Simulation summary

Formula; Symmetry; Case; Theory; Remark; CBM depth below vacuum [eV]; experiment
ordered InTe₀.₅Se₀.₅; -; neutral Te-on-Se antisite (TeSe) in a sheet, periodic cell with 36 atoms; PBEsol; doubtful; 4.37; -
trigonal cesium thallium telluride (CsTlTe); #156; (112̄0) slab, 7.5 Å thick film; LDA; -; 2.53; -
monoclinic Pb₃SnSe₂Te₂ (010) surface; #8; 4.4 Å thick film; PBEsol; -; 3.57; -
Mo2STe3; C2/m; sheet, 3 layers; HISS+SOC; doubtful; 4.30; -
SC16 GaAs (001) surface; -; 3.5 Å thick film; MS2; -; 3.83; GaAs (F-43m): electron affinity = 4.07 eV (p-type)
tetragonal Pb₅SSe₃Te (100) surface; #107; 8.7 Å thick film; rMS-RPBEl; -; 3.36; -
monoclinic Cu₂ZnSiS₃Se (010) surface; #8; 3.7 Å thick film; PBEsol; -; 3.71; -
Pt3PdS8; R-3m; sheet, 2 layers; HSE06+D3; -; 5.10; -
La₂OS₂; -; (010) film, around 8 Å in thickness, indices relative to the ordered structure's axes, outermost S exchanged for Te; PBEsol; -; 3.78; -
monoclinic In₈Te₂Se₃S₃; #8; sheet, 2 ML; r2SCAN+D3(BJ)-ATM; doubtful; 4.21; -
tetragonal calcium tungsten nitride (Ca₃W₂N₆); #139; (101) slab, 3.8 Å thick film; r2SCAN+SOC; -; 2.41; -
monoclinic CuGeSiP₃ (010) surface; #8; 7.5 Å thick film; BEEF-vdW; -; 5.28; -
monoclinic cesium strontium zinc selenide (Cs₂SrZn₂Se₄); #12; (010) slab, 6.3 Å thick film; HSE06; -; 2.52; -
AgCd2GaO4; I-42m; (100) surface, 10.2 Å film; r2SCAN; -; 6.09; -
tetragonal zinc selenide (ZnSe); #136; (101) slab, 10.4 Å thick film; rev-vdW-DF2; -; 4.09; ZnSe (F-43m): electron affinity = 4.09 eV (300 K)
tetragonal beryllium silver tin telluride (BeAg₂SnTe₄); #121; (100) slab, 6.1 Å thick film; r2SCAN; -; 4.65; -
scheelite-type ScVO₄ (001) surface; #88; 10.6 Å thick film; r2SCAN; -; 5.33; -
orthorhombic Sc₂BiSbO₈ (010) surface; #65; 10.4 Å thick film; HSE06; -; 6.17; -
hexagonal SrHOI (112̄0) surface; #186; 6.3 Å thick film; HISS; -; 1.67; -
famatinite-type In₀.₂₅Ga₀.₇₅N (100) surface; -; 11.6 Å thick film; LDA; -; 4.23; -
rhombohedral barium gold nitride (Ba₂AuN); #166; (112̄0) slab, 6.0 Å thick film; HSE12s+SOC; -; 2.29; -
LaCuO3; Pbcm; (110) surface, 7.6 Å film; r2SCAN+D3(BJ); -; 3.59; -
orthorhombic Ba₂CdBi₂ intermetallic; #36; (100) slab, 10.0 Å thick film; vdW-DF3-opt2; -; 3.48; -
orthorhombic uranium cadmium oxide (UCdO₄); #65; (010) slab, 14.1 Å thick film; LDA+SOC; -; 5.24; -